diamond cubic silicon, $\mathrm{As_{i}}$, minimum-energy configuration at every charge state | DD-r2SCAN | transition level ε(0/1+) measured from the VBM: 0.32 eV | linear pressure coefficient of ε(+1/0) − E$_{VBM}$: -22 meV/GPa | pressure coefficient of the depth of the (+1/0) charge transition level below the conduction band edge: 5 meV/GPa